First-principles data

Q: What does r2SCAN meta-GGA give for Sc3C4 (space group P4/n)?
A: The density is 3.62 g/cc, the ΔE vs. competing phases is 67 meV per atom, the E_coh is 6.56 eV/atom and the density of states at the Fermi energy is 0.26 per eV per atom.

Measurements on Sc2O3 (Ia-3) find a density of 3.864 g/cm³ (body-centred cubic) and a cohesive energy of 7.07 eV per atom (heats of formation).
Task: estimate the r2SCAN meta-GGA result for cubic scandium(III) oxide.
Answer: density 3.86 g/cc, ΔE vs. competing phases -895 meV per atom and E_coh 7.16 eV/atom

Q: What does r2SCAN+U give for triclinic Ba₅Ni₆O₁₂ (space group P1, triclinic)?
A: The density is 5.42 g/cc.

In the lab, Li2GeO3 (Cmc21) shows a density of 3.53 g/cm³ (294 K).
Q: What does r2SCAN meta-GGA give for Li2GeO3 (space group C2/m)?
A: The density is 4.45 g/cc and the E_coh is 4.73 eV/atom.

Task: estimate the r2SCAN meta-GGA result for trigonal C₆Ca₃Mg₂P₄Y (space group P3m1, trigonal).
Answer: density 2.67 g/cc, E_coh 5.37 eV/atom and density of states at the Fermi energy 0.146 per eV per atom

Task: estimate the r2SCAN meta-GGA result for Zn11SiSb9As (space group P1).
Answer: density 6.22 g/cc, ΔE vs. competing phases 49 meV per atom and E_coh 2.16 eV/atom

Task: estimate the r2SCAN meta-GGA result for hexagonal Re₃RuY₂ (space group P6₃/mmc, hexagonal).
Answer: density 12.64 g/cc, ΔE vs. competing phases 3 meV per atom, E_coh 6.45 eV/atom and density of states at the Fermi energy 1.03 per eV per atom

Task: estimate the r2SCAN meta-GGA result for CsBiS2 (space group C2/c).
Answer: density 4.41 g/cc, ΔE vs. competing phases 26 meV per atom and E_coh 3.09 eV/atom

Q: What does r2SCAN meta-GGA give for HfTi4N5 (space group I4/m)?
A: The density is 7.33 g/cc, the ΔE vs. competing phases is 25 meV per atom, the E_coh is 6.82 eV/atom and the density of states at the Fermi energy is 0.43 per eV per atom.

Task: estimate the r2SCAN+U result for rhombohedral Mg₄O₅V (space group R-3m, rhombohedral).
Answer: density 4.01 g/cc and ΔE vs. competing phases 0 meV per atom

Q: What does r2SCAN+rVV10 give for half-Heusler MgNiBi (space group F-43m)?
A: The density is 8.24 g/cc, the ΔE vs. competing phases is -25 meV per atom, the E_coh is 3.30 eV/atom and the density of states at the Fermi energy is 0.47 per eV per atom.

Task: estimate the r2SCAN meta-GGA result for trigonal B₂PS (space group P-3m1, trigonal).
Answer: density 2.67 g/cc, ΔE vs. competing phases 75 meV per atom and E_coh 5.09 eV/atom